Cs$_{2}$Pt$_{3}$S$_{4}$ (space group #69) by r2SCAN meta-GGA → B$_{0}$ 26 GPa
Ta2MnFe3 (space group P63/mmc) by r2SCAN meta-GGA → α$_{V}$/3 at 300 K (r2SCAN, full QHA) 7.4 ppm/K, r²SCAN fraction of the positive part of CTE(300 K) compensated by modes with γ$_{i}$ < 0 0.00 %
Y$_{2}$SbO$_{2}$ (space group #139) by r2SCAN meta-GGA → net magnetization 0.00 μ_B/atom
CaF2-type NiSi$_{2}$ by r2SCAN meta-GGA → α$_{V}$/3 at 300 K (r2SCAN, full QHA) 10.3 ppm/K, r²SCAN fraction of the positive part of CTE(300 K) compensated by modes with γ$_{i}$ < 0 0.00 % [observed: linear thermal expansion coefficient 12.06 10⁻⁶/K]
Ca$_{9}$Cu$_{2}$Zn$_{4}$O$_{14}$ (space group #12) by HSE06 hybrid DFT → formation enthalpy -2.29 eV atom⁻¹
Ti$_{2}$ZnGa$_{3}$ (space group #65) by isotropic Eliashberg theory in r2SCAN → r2SCAN-based critical temperature within the isotropic Migdal–Eliashberg formalism 0.0 K
BaSr$_{2}$Br$_{6}$ (space group #162) by HSE06 hybrid DFT → theoretical smallest direct band-gap energy E$_{g}$,dir 5.71 eV, theoretical energy gap including spin-orbit interaction 5.62 eV
Hf$_{3}$ZrO$_{8}$ (space group #1) by G0W0 with the Bethe-Salpeter equation (from r2SCAN) (remark: estimated for the indirect exciton, with the direct one at 5.76 eV) → theoretical optical energy gap from BSE on top of G0W0 5.47 eV